## CoNi3Al4 [R3]
r2SCAN results
remark: doubtful: it includes the strain energy of another functional's geometry
ΔH_f: -0.55 eV/atom

## InSb3Se3Te3, 2D form
HSE06@PBE results
remark: doubtful
ionization potential (IP): 5.48 eV

## Ba2LaRu3O9 [P-3m1]
PET-OMat-S (machine-learned potential) results
minimum optical phonon frequency ω_min at the Γ point (imaginary modes negative): -174.6 cm-1

## NbTeF2 [P4/mmm]
SevenNet-l3i5 (machine-learned potential) results
ΔH_f: -1.71 eV/atom

## Mg2O6PbZr [#225]
PBEsol results
mass density: 5.282 g/cc
mean NN distance: 2.212 angstrom
lattice parameter a: 8.229 angstrom
average Mg-site bond length (12 nearest neighbors): 2.909 angstrom

## Al6InN7 [#166], at a pressure of 6 GPa
PBEsol results
effective mass of electrons: 0.69 m0

## hexagonal NiSe, at a pressure of 5 GPa
SCAN results
calculated band gap E_g: 0.00 eV

## N8Sc7Y [#65]
PBEsol results
volume: 11.6 Å³/atom

## Au4In3Sn [Pmm2], +3% biaxial strain in the (010) plane
PBE results
volume: 22.4 Å³/atom

## ordered Hf0.25Ti0.75O2 [#21]
PBEsol results
remark: doubtful
minimum optical phonon frequency ω_min at the Γ point (imaginary modes negative): 93.15 cm-1

## AlCoIrTi [#99], lattice fixed to that of TiCoNiAl
LAK results
D(E) averaged from about 0.2 eV below to about 0.2 eV above E_F: 0.556 states/eV per atom
Fermi-surface average of v_F: 2.701 10⁵ m/s

## CeCoFeGe2 [#119]
PET-OMat-S (machine-learned potential) results
volume: 16.5 Å³/atom

## Cu3Au-type Au3Pd
rSCAN results
D(E) averaged from about 0.2 eV below to about 0.2 eV above E_F: 0.325 states/eV per atom

## ordered AlP0.75As0.25 [#115]
PBE results
v_t (polycrystal): 4.122 km s⁻¹
Debye temperature from elastic constants: 490.5 K

## K3Au3Bi2 [P-6m2]
r2SCAN+D3(BJ) results
D(E) averaged from about 0.2 eV below to about 0.2 eV above E_F: 0.286 states/eV per atom

## AuPdSn2 [P-31m], at 6 GPa
WC results
remark: doubtful
D(E) averaged from about 0.4 eV below to about 0.4 eV above E_F: 0.332 states/eV per atom